Simulation summary

- non-crystalline In–Ga–Zn oxide with [In]:[Ga]:[Zn] = 1:1:2, O atom (neighbours Zn at 1.96 Å (which has 5 O), Zn at 1.99 Å (3 O), Zn at 2.00 Å (3 O), Zn at 2.00 Å (4 O); 2.54 Å from the defect) at an O vacancy holding one H (charge -1; as H on metal; the missing O was bonded to 2 Ga and 1 Zn; nearest metals Ga at 1.5 Å, Ga at 1.7 Å, Zn at 2.1 Å, Zn at 3.2 Å and Zn at 3.4 Å): LAK on r2SCAN geometries (remark: such values missed their lab check; a learned potential made the glass; metals trap two of the electrons, and in HSE06 such forms are almost never as stable as charge +1) electric quadrupole coupling constant C_Q of the O-17 nucleus -1.07 MHz, quadrupolar asymmetry 0.50
- adsorbate-free Si0.75Ge0.25(001)-(2×1) with its in-plane lattice constrained to that of Si (−1.0%), reaction Pb (adatom) + Si (top layer) → Pb (top layer) + Si (adatom) (an adatom's exchange into the top layer), 2.36 nm² surface cell: rev-vdW-DF2//r2SCAN+rVV10 (remark: not checked against measurements; a structure isn't fully relaxed; one random arrangement of the alloy) forward activation energy 1.30 eV, reverse barrier height E_b,rev 0.94 eV
- tetragonal rutile SnO2, Hg(Sn), charge 0, spin 1, about D2h symmetry, nucleus: Hg with 6 O at 2.13 to 2.17 Å, part of the defect and with the most spin: DD-PBE0 on HSE06 geometries (remark: the isotropic part lacks core polarization) ¹⁹⁹Hg isotropic hyperfine coupling constant A_iso -1503 MHz, anisotropic ¹⁹⁹Hg hyperfine constant b (A∥ = a + 2b) -17.6 MHz
- splitting of Si(CH3)F2–OSiH3 (a cluster mimicking low-k organosilica) at the Si–O bond by F⁻ in water, 3 additional explicit water molecules, 1 M etchant, associative mechanism: PBE0-D3(BJ)/SMD//B3LYP-D4 (remark: this method missed its lab check) complexation free energy at 25 °C (reactant complex minus separated reactants) 32.8 kJ mol⁻¹, activation free energy from the separated reactants to the first transition state (Si–F bond formation) at 25 °C 37.8 kJ mol⁻¹, ΔG(INT) vs. separated reactants (adduct, 25 °C) 21.9 kJ mol⁻¹, Gibbs energy ΔG of the post-reactive complex relative to the reactants at infinite separation (25 °C) 29.8 kJ mol⁻¹
- solution-phase equilibrium [Ru(HSO4)(H2O)5]⁺ ⇄ [Ru(SO4)(H2O)5] + H⁺ (solvent: water), ligand, in any protonation state: sulfate: LC-ωPBE-D3(BJ)/SMD//B3LYP-D4 with no outer waters and a literature proton hydration energy (remark: the same calculation in ωB97M-V/SMD missed its lab check; the method's mean absolute error on like measurements is 4.1 log units; a structure keeps a stray imaginary mode) pK_a at 25 °C -2.1
- V_As near the interface of coherently strained Al0.25Ga0.75As on GaAs(001), 9.2 Å into the GaAs from interface 1, site bonded to 4 Ga: DFT-HSE06 (remark: one site in one model; a metastable level; the defect moves or rebonds away from this site; not converged with the cell's size; this method missed its lab check) -2/-3 trap level above the Al0.25Ga0.75As valence band edge 0.86 eV, E_c − E(-2/-3), Al0.25Ga0.75As 0.71 eV
- rhombohedral perovskite LaAlO3, H(i)–Hf(Al) pair, charge 0, C1 symmetry, local vibrational mode: the highest of 3 found about its light atoms, mainly a stretch of Hf-H: PBEsol at r2SCAN's lattice ω_harm 1595 cm-1
- O vacancy with added N near the amorphous Hf0.5Zr0.5O2/amorphous SiO2 interface, z = 1.2 Å into amorphous Hf0.5Zr0.5O2, with z = 0 at interface 1: HISS (remark: one site in one model; not checked against measurements) binding energy with respect to atomic N (positive = exothermic binding), q = 0 → 0 6.00 eV, binding energy of N relative to a free N atom (positive if bound), Fermi level at the CBM of amorphous Hf0.5Zr0.5O2 9.44 eV
- Ga_Si defect near the interface of SiO2 with the polar faces of GaN, 1.3 Å into amorphous SiO2 from interface 2 (N face, (000-1), of GaN), site bonded to 1 N + 3 O: DFT-r2SCAN (remark: one site in one model; involves a charge at which the stack's own anions bond to each other; the same calculation in HSE06 missed its lab check) +1/-1 trap level above the GaN valence band edge 0.52 eV
- the reaction SiH3Cl* → SiH2Cl* + H* on Si-terminated NbSi2(10-12) precovered with 3.9 N(CH3)2 per nm², 1.53 nm² cell: RPBE//rev-vdW-DF2 (remark: the layer rearranges into a higher form than its reference, and a lower one may exist) reverse reaction barrier with respect to separately adsorbed products 0.79 eV
- diffusion of O toward the bulk at the stepped Ru(10-15) surface, most weakly bound O adatom at a coverage of 4.9 atoms/nm² (5 per cell), the rest remaining adsorbed, from its most stable surface site to its most stable subsurface site within 2.15 Å of the surface: rev-vdW-DF2 (remark: not checked against measurements) ZPE-uncorrected overall barrier 2.19 eV, zero-point energy (ZPE) contribution to the activation barrier -0.01 eV, ν_0(300 °C) 6.5e+12 s⁻¹
- Pd2Al3 [P-3m1], freestanding (10-10) thin film (t = 0.44 nm), 4 atomic layers, symmetric Al termination: PBEsol on rescaled r2SCAN geometries (remark: not checked against measurements) formation energy per atom relative to the bulk compound at 0 K (chemical potential of excess atoms taken from aluminum metal) 0.656 eV per atom, nominal-area surface energy γ (0 K, excess atoms at the chemical potential of bulk Al metal) 1.46 J/m2
- reaction Sc(acac)3(g) + SiH4(g) → ScSi(s) + 9/2 C2H2(g) + 6 CO(g) + 8 H2(g), acac: acetylacetonate: RPBE//rev-vdW-DF2 (remark: this method missed its lab check, putting depositions too far uphill) reaction energy (electronic) 22.06 eV, free energy of reaction, ΔG_r, at 200 °C and a partial pressure of 1 bar for each gas 8.54 eV, free energy of reaction, ΔG_r, at 300 °C and a partial pressure of 1 bar for each gas 6.18 eV, free energy of reaction, ΔG_r, at 400 °C and a partial pressure of 1 bar for each gas 3.80 eV
- BN [F-43m], Cr(B), total magnetic moment 2 μB for q = +1 and 3 μB for q = 0: DFT-r2SCAN (remark: such values missed their lab check) emission FWHM at 0 K for electron capture in charge state +1 0.50 eV, emission bandwidth at 0 K for hole capture by a center of charge 0 0.53 eV
- a Ge vacancy near the interface of HfO2/SiO2 on Si0.75Ge0.25(001) strained to Si, 1.7 Å into the Si0.75Ge0.25 from interface 4, the lower (001) face of Si0.75Ge0.25 against SiO2, at a site bonded to 4 Si, Fermi level at the VBM of Si0.75Ge0.25, against Ge: HISS (remark: one site in one model; the defect moves or rebonds away from this site; its rebonding leaves an atom further out short of a bond; not converged with the cell's size; not checked against measurements) ΔH_f (q = +2) 2.53 eV
- amorphous phase of InGaZnO4 (3 K/ps quench), O atom (of a hydroxyl; neighbours Zn at 1.90 Å (which has 4 O), Zn at 1.95 Å (4 O), Zn at 2.03 Å (5 O); H at 1.032 Å; 1.03 Å from the defect) at interstitial H (charge +1; as a hydroxyl; nearest metals Zn at 2.3 Å, Zn at 2.4 Å, Zn at 2.5 Å, Ga at 2.6 Å and In at 2.9 Å): DFT-r2SCAN (remark: such values missed their lab check; a learned potential made the glass; includes a lasting rearrangement of the glass; the sign means little, as η is near 1) electric quadrupole coupling constant C_Q of the O-17 nucleus -2.98 MHz, quadrupolar asymmetry 0.91
- additional Cl atom in a-W64B20N16, mean of per-cell values, equilibrium occupation probability of 0.5 for the minimum-energy site, ideal gaseous Cl2: DFT-r2SCAN (remark: not checked against measurements; a most stable site has a host atom moved to another place, and a lower one may have been missed; a learned potential made the glass) log10 of the gas pressure in bar at 25 °C 38.6, log10 of the gas pressure in bar at 100 °C 32.8, log10 of the gas pressure in bar at 400 °C 22.3
- one Ne atom on free-standing monolayer h-BN with a triangular 16-atom hole (ten B and six N) whose 12 rim atoms are replaced by O, two-sided asymmetry of the relaxed defect, with one side defined as upper: RPBE-D3(0) on r2SCAN+rVV10 geometries (remark: r2SCAN+rVV10 missed its lab check on the few such cases measured) adsorption energy E_ads (upper-face physisorbed state, negative if bound) -0.042 eV
- 3C-SiC [F-43m], N(i), total magnetic moment 1 μB for q = +2 and 0 μB for q = +1: HSE06 + one-dimensional multiphonon theory (remark: the spin is unsure; other routes probably dominate; such values missed their lab check badly, and real capture can be far faster) σ_p(T = 150 K) for direct multiphonon capture of a hole at a defect of charge +1 6.4e-20 cm², σ_p(T = 450 K) for direct multiphonon capture of a hole at a defect of charge +1 4.5e-19 cm², hole capture coefficient C_p at 300 K by direct multiphonon capture, initial charge state +1 2.3e-12 cm³/s, E_a(σ_p) near 300 K, q = +1 before capture 0.04 eV
- amorphous In-Ga mixed oxide with a molar In-to-Ga ratio of 1:5, O atom (bonded to 3 Ga; 2.89 Å from the defect) at an O vacancy holding two H (charge +2; as one H on metal and a hydroxyl; the missing O was bonded to 1 In and 2 Ga; nearest metals Ga at 1.8 Å, Ga at 1.9 Å, In at 2.3 Å, Ga at 3.1 Å and Ga at 3.3 Å): LAK on r2SCAN geometries (remark: such values missed their lab check; a learned potential made the glass) electric quadrupole coupling constant C_Q of the O-17 nucleus 5.37 MHz
- wet-etch step in which aqueous OH⁻ cleaves SiH2(OH)-H at the Si-H bond, 3 additional explicit water molecules, 1 M etchant, associative mechanism: ωB97M-V/C-PCM//B3LYP-D4 (remark: this method missed its lab check; the change with temperature is unreliable) log10(k_Eyring/s⁻¹) per bond at 80 °C with 1 mol/L etchant 4.3
- interstitial O atom in the vicinity of the a-HfO2/a-InGaZn4O7 interface, site in a-InGaZn4O7 at 1.0 Å from interface no. 2, bound to 2 O in the +2 state and to 2 Hf plus 1 Zn in the -2 state: DFT-HSE06 (remark: one site in one model; its depth differs with its charge; this method missed its lab check) isotropic 17O hyperfine parameter at the most spin-polarized atom in charge state -1 -45.7 MHz
- single Re adatom on clean MgO(100): r2SCAN+rVV10 (remark: this method missed its lab check on barriers; assumes that the spin changes freely along the path) surface migration energy by the hopping mechanism, easiest direction 0.473 eV
- A-La2O3, Cr(La), q = -2, S = 5/2, approximately C1 symmetry: DFT-HSE06 (remark: this charge is never the stable one; the ground state is unsure) N↑ − N↓ summed over all Cr atoms 4.44 electrons, N↑ − N↓ summed over all La atoms 0.14 electrons, N↑ − N↓ summed over all O atoms 0.42 electrons